- MgCuZn4O6 (space group P3): LDA total magnetic moment per atom 0.08 μB/atom
- ZrMoSe2Te2 (space group P2/m, #10): r2SCAN+rVV10 total magnetic moment per atom 0.25 μB/atom
- FeB-type MnB (space group Pnma, #62), -1.5% strain applied along the [010] axis: PBEsol total magnetic moment per atom 0.88 μB/atom; vs measured: unstrained MnB (Pnma): saturation moment per atom = 0.96 μB (0 K)
- FePt3 (space group R-3m, #166), lattice fixed to that of MoPt3: r²SCAN total magnetic moment per atom 1.02 μB/atom; vs measured: unstrained FePt3 (disordered, Fm-3m): saturation moment per atom = 1 μB (disordered by plastic deformation, 24.9 at.% Fe)